Simulation summary

r²SCAN+rVV10 run on tetragonal YTlTe4 in No. 124 finished: ΔE_f = -0.84 eV/atom
r2SCAN run on triclinic LiP3 in No. 1 finished: ΔE_f = -0.32 eV/atom
optB86b-vdW run on orthorhombic ordered ZnGa0.5Al1.5 in No. 63 finished: ΔE_f = 0.04 eV/atom
r²SCAN+U run on Fe(IO3)3 in P63 finished: ΔE_f = -0.64 eV/atom
HSE06 run on tetragonal ordered Mg0.5Zn0.5S in No. 115 finished: ΔE_f = -1.26 eV/atom
r2SCAN run on NiGeSe in P213 finished: ΔE_f = -0.29 eV/atom
r2SCAN run on hexagonal AlCuSi in No. 194 finished: ΔE_f = 0.22 eV/atom
r²SCAN+U run on orthorhombic Al3FeMg2O8 in No. 44 finished: ΔE_f = -2.99 eV/atom
r²SCAN+rVV10 run on spinel Al2MgS4 finished: ΔE_f = -1.40 eV/atom
r2SCAN run on monoclinic Mo2NbTi3C6 in No. 12 finished: ΔE_f = -0.62 eV/atom
HSE06 run on cubic perovskite PaRbO3 finished: ΔE_f = -3.23 eV/atom
r2SCAN run on tetragonal ScAsSe in No. 129 finished: ΔE_f = -1.39 eV/atom
r2SCAN run on trigonal Ti4La4BaO15 in No. 158 finished: ΔE_f = -3.60 eV/atom
r2SCAN run on trigonal AgIr2HfMg2 in No. 164 finished: ΔE_f = -0.61 eV/atom
r²SCAN+rVV10 run on monoclinic Sb2Se3 in No. 11 finished: ΔE_f = -0.27 eV/atom [lab value: Sb2Se3 (Pnma): formation enthalpy = -0.2647 eV/atom (298 K)]
r2SCAN run on hexagonal Zn2Ca in No. 194 finished: ΔE_f = -0.30 eV/atom [lab value: Zn2Ca (Imma): formation enthalpy = -22.5 kcal/mol (298 K)]